First-principles data

According to DFT-HSE06, NbSi3CGe3 (Amm2, orthorhombic) has a volume per atom of 15.5 Å³ per atom. At the DFT-PBEsol level, Sn2S3Se (Ima2, orthorhombic) ((001) in-plane biaxial strain of -3%) shows a volume per atom of 22.9 Å³ per atom.